## α-cristobalite SiO2(101) with 4.9 Q³ silanols/nm², C atom (in CH3Cl2HfO; bonded to 3 H and O) of the adsorbed product of the step O-HfCl3* + MeOH → O-HfCl2(OMe)* + HCl (earlier: HfCl4 binds at O-H and loses Cl as HCl), surface coverage 0.61 nm⁻²
r2SCAN ΔSCF on r2SCAN+rVV10 geometries results
remark: its lab check passed, but had no case like this; the product may have lower forms
core-level C 1s binding energy (from the vacuum level of the adsorbate-free surface, calibrated to one measured line): 291.99 eV

## bare Mo(110), C atom (bonded to 3 H and N; one of 2 alike) of intact adsorbed HNMe2, coverage 0.89 per nm²
RPBE ΔSCF on r2SCAN+rVV10 geometries results
remark: its lab check passed, but had no case like this
core-level C 1s binding energy (from the Fermi level, calibrated to one measured line): 285.84 eV

## clean Ru(0001) surface, C atom (in C2H5; bonded to 3 H and C; one of 2 alike) of the adsorbed product of the step ZnEt* → Zn* + Et* (earlier: ZnEt2 dissociates at its bond to Et), surface coverage 0.99 nm⁻²
PBEsol ΔSCF on r2SCAN+rVV10 geometries results
remark: its lab check passed, but had no case like this; the product may have lower forms
core-level C 1s binding energy (from the Fermi level, calibrated to one measured line): 284.61 eV